Computed values

bixbyite In₂O₃ (space group #206), Os dopant on an In site, charge +2, spin 3/2, on the In site with 6 O at a mean 2.18 Å, about S6 symmetry, nucleus: Os with 6 O at 1.97 to 1.98 Å, part of the defect and with the most spin
functional: HSE06
remark: transition-metal guests' couplings missed their lab check; the orbital term is left out, and may be large; the isotropic part lacks core polarization; in a test radical the isotropic part was over 25% off the all-electron value
axial ¹⁸⁹Os hyperfine coupling b (A∥ = a + 2b): 2.80 MHz

monoclinic ZrO₂, Os dopant on a Zr site, charge -1, spin 1/2, about C1 symmetry, nucleus: Os with 6 O at 2.01 to 2.21 Å, part of the defect and with the most spin
functional: HSE06
remark: transition-metal guests' couplings missed their lab check; the orbital term is left out, and may be large; the isotropic part lacks core polarization; in a test radical the isotropic part was over 25% off the all-electron value
axial ¹⁸⁹Os hyperfine coupling b (A∥ = a + 2b): -69.8 MHz

alpha-quartz SiO₂ (space group #154), Os dopant on a Si site, charge +2, spin 1, about C2 symmetry, nucleus: Os with 4 O at 1.77 to 1.78 Å, part of the defect and with the most spin
functional: PBEsol on HSE06 geometries
remark: transition-metal guests' couplings missed their lab check; the ground state is unsure; the orbital term is left out, and may be large; the isotropic part lacks core polarization
axial ¹⁸⁹Os hyperfine coupling b (A∥ = a + 2b): -9.45 MHz